Simulation summary

crystal  space group  case  functional  remark  result
Sb$_4$S$_3$  R-3m, rhombohedral  -  rev-vdW-DF2  -  lowest optical phonon frequency at Γ (imaginary shown as negative) 29.73 cm-1
Ag2Sb2MnSe6  C2/m  on the lattice of Ag2Sb2MnS6  MS0  -  computed band-gap energy 0.00 eV
Cs$_2$Zn$_2$AsP  P-6m2, hexagonal  -  LDA  -  median photon energy hν for optical transitions 2.848 eV
C$_5$FeO$_5$  C2/c, monoclinic  biaxially strained by -2% in the (001) plane  HSE06+D3  -  first-shell Fe bond distance (max.) 1.797 Å; (001) out-of-plane strain 1.899 %
LaCuAuSn$_2$  I-4m2, tetragonal  at the lattice parameters of LaCuAuGe$_2$  vdW-DF-cx  -  electronic density of states near the Fermi level (within about 0.2 eV) 0.261 states/eV per atom
Mn$_{15}$Co  Cmmm, orthorhombic  at the lattice parameters of V$_{15}$Co  r²SCAN  -  computed band-gap energy 0.00 eV
PuIr$_3$B$_2$  P6/mmm, hexagonal  biaxially strained by +1.6% in the (0001) plane  r²SCAN  -  electronic density of states near the Fermi level (within about 0.2 eV) 0.364 states/eV per atom; spin polarisation near the Fermi level 57.61 %; largest atomic spin magnetic moment 4.949 μ_B; elastic strain energy 10.42 meV/atom; average in-plane stress (tensile positive) 7.596 GPa
Ag$_7$Ni$_2$  I4/mmm, tetragonal  initial space group I4/mmm  PBEsol  -  computed band-gap energy 0.00 eV
TiW$_3$S$_4$Se$_4$  P3m1, trigonal  -  LDA  -  computed band-gap energy 0.00 eV
Na$_4$HgP$_2$  R-3m, rhombohedral  -1.5% axial strain in the [0001] direction  LDA  -  directionally averaged hole effective mass (harmonic mean) 0.650 m₀
CaRh$_3$Ge$_2$  P6/mmm, hexagonal  -1% axial strain in the [0001] direction  r²SCAN  -  average strain perpendicular to the loading direction 0.375 %
Cd$_5$S$_2$SeTe$_2$  Cm, monoclinic  -  Stillinger-Weber (force field)  -  bulk modulus B 50 GPa
PrPd2In  Fm-3m  -  r²SCAN  doubtful: the run may have ended in a false, metastable or unconverged electronic or spin state  E$_f$ -0.55 eV/atom
ZnN$_6$  C2, monoclinic  -  LDA  -  directionally averaged hole effective mass (harmonic mean) 1.708 m₀
CuMoO4-III  P-1  -2% biaxial strain in the (001) plane  PBEsol  -  computed band-gap energy 0.00 eV
copper antimony ditelluride  Cmmm, orthorhombic  -  LDA  doubtful  avg. Fermi velocity v$_F$ 7.390 10⁵ m/s
SrCu$_2$O$_3$  Cmmm, orthorhombic  -1.5% axial strain in the [001] direction  PBEsol  -  atomic volume 12.9 Å³/atom
magnesium aluminum oxide  Cmcm, orthorhombic  biaxially strained by +2.4% in the (001) plane  PBEsol  -  elastic strain energy 13.03 meV/atom; average in-plane stress (tensile positive) 9.758 GPa
BaFeMnP2  I-4m2  -  MACE-MPA-0 (machine-learned potential)  -  atomic volume 18.3 Å³/atom
Ni$_7$Ge  P-6m2, hexagonal  biaxially strained by +2.4% in the (0001) plane  r²SCAN  -  net magnetization 0.51 Bohr magnetons per atom
Ca$_3$Ga$_3$Si$_2$SbO$_{14}$  P321, trigonal  biaxially strained by +1.5% in the (0001) plane  PBEsol  -  computed smallest direct gap 3.643 eV
cubic spinel zinc gallium oxide  -  biaxially strained by +1.5% in the (001) plane  HSE06  -  computed band-gap energy 4.23 eV
IrRu$_5$  Cmmm, orthorhombic  at 3 GPa  PBEsol  -  atomic volume 13.3 Å³/atom
Pb$_3$MgSe$_4$  I4/mmm, tetragonal  -  HSE06  -  computed band-gap energy 0.82 eV
In$_3$CuO  P4/mbm, tetragonal  -  sX-LDA  -  computed band-gap energy 0.00 eV
VPd4Si5  P3m1  -  MACE-MPA-0 (machine-learned potential)  -  E$_f$ -0.25 eV/atom
Cd$_2$SeTe  P-4m2, tetragonal  uniaxial [100] strain of +3%, laterally clamped  PBEsol  -  lowest optical phonon frequency at Γ (imaginary shown as negative) 40.91 cm-1
Co$_2$Cu$_2$In$_2$BiSb  P1, triclinic  P1 configuration, 67% heteroatomic pairs  HSE06  -  computed band-gap energy 0.00 eV
InSeBr  P3m1  -  PBEsol+D3(BJ)  -  computed band-gap energy 1.56 eV
MnPt2Li  Fm-3m  -  PBEsol  not the ground state  c$_{12}$ 135.8 GPa; c$_{44}$ 101.0 GPa; largest atomic spin magnetic moment 3.521 μ_B; Poisson's ratio (Hill) 0.323; v$_L$ (polycrystal) 4.135 km/s; polycrystalline transverse sound velocity 2.115 km/s
Ti$_2$CrIr$_2$CuGa$_2$  P-4m2, tetragonal  -  LDA  -  electronic density of states near the Fermi level (within about 0.2 eV) 0.570 states/eV per atom; spin polarisation near the Fermi level -45.77 %; largest atomic spin magnetic moment 1.032 μ_B
Ba$_2$AsVN$_4$  P4mm, tetragonal  -  SCAN  -  electronic density of states near the Fermi level (within about 0.2 eV) 0.174 states/eV per atom